We ran r2SCAN+D3(BJ) on CdI2-type HfTe2 and found that its density of states within about 0.2 eV of the Fermi level is 0.161 states/eV per atom and its mean Fermi velocity is 3.652 10⁵ m/s.
We ran r2SCAN on SrHg2Ga2 (space group No. 129) ((110) biaxial strain, ε = -1%) (remark: doubtful) and found that its density of states within about 0.2 eV of the Fermi level is 0.324 states/eV per atom.